| Crystal | Space group | Functional | Remark | B/G ratio | Longitudinal elastic wave velocity (v_l) [km s⁻¹] | Shear sound velocity [km s⁻¹] | Average elastic wave velocity v_m [km s⁻¹] | θ_Debye [K] | Lower limit of lattice thermal conductivity [W/(m·K)] |
|---|---|---|---|---|---|---|---|---|---|
| Nb5Mn4Fe | P4/mmm | DFT (r2SCAN) | metallic, and in good metals electrons carry most of the heat | 2.34 | 6.32 | 3.29 | 3.69 | 452 | 1.2 |
| Na2Zn2(C2O4)3·2H2O | P2_1/c | r²SCAN+rVV10 | - | 2.38 | 4.56 | 2.37 | 2.65 | 357 | 1.1 |
| thorium triselenide (ThSe3) | P2_1/m | r²SCAN+rVV10 | - | 1.91 | 2.84 | 1.58 | 1.76 | 170 | 0.35 |
| La8Co2In | C2/m | DFT (r2SCAN) | metallic, and in good metals electrons carry most of the heat | 2.70 | 2.71 | 1.35 | 1.51 | 145 | 0.31 |
| SnAsSe3 | P6_3mc | r²SCAN+rVV10 | metallic, and in good metals electrons carry most of the heat | 2.36 | 3.30 | 1.72 | 1.92 | 197 | 0.44 |
| Ba3SrTe2O9 | P-3m1 | DFT (r2SCAN) | metallic, and in good metals electrons carry most of the heat | 1.91 | 5.36 | 2.98 | 3.31 | 391 | 0.99 |
| Mg2Cr2O7 | P-1 | r²SCAN+U | - | 1.82 | 6.87 | 3.86 | 4.30 | 561 | 1.6 |
| Sr2PdRhN2 | Pmmm | DFT (r2SCAN) | metallic, and in good metals electrons carry most of the heat | 2.16 | 5.15 | 2.76 | 3.08 | 346 | 0.85 |
| ordered LaIn0.5Ga1.5 | Fmmm | DFT (r2SCAN) | metallic, and in good metals electrons carry most of the heat | 1.35 | 4.54 | 2.77 | 3.06 | 310 | 0.65 |
| Ni3Pt | P63/mmc | DFT (r2SCAN) | metallic, and in good metals electrons carry most of the heat | 2.57 | 4.92 | 2.49 | 2.79 | 364 | 1.1 |
| Ta6MoFe | I4/mmm | DFT (r2SCAN) | metallic, and in good metals electrons carry most of the heat | 2.52 | 4.55 | 2.32 | 2.60 | 302 | 0.78 |
| Ba4Bi2O | I4/mmm | r²SCAN+rVV10 | - | 1.68 | 3.25 | 1.87 | 2.08 | 186 | 0.35 |
| ZnCrSnS4 | Imma | DFT (r2SCAN) | metallic, and in good metals electrons carry most of the heat | 2.36 | 5.25 | 2.73 | 3.06 | 335 | 0.81 |
| CsCuO2 | Cmcm | DFT (r2SCAN) | - | 2.71 | 3.48 | 1.73 | 1.94 | 207 | 0.49 |
| MoCr2Ir5 | Fmm2 | DFT (r2SCAN) | metallic, and in good metals electrons carry most of the heat | 1.78 | 5.46 | 3.09 | 3.44 | 425 | 1.1 |
| Y3Ga5HfO14 | P321 | DFT (r2SCAN) | - | 4.07 | 5.70 | 2.45 | 2.77 | 357 | 1.1 |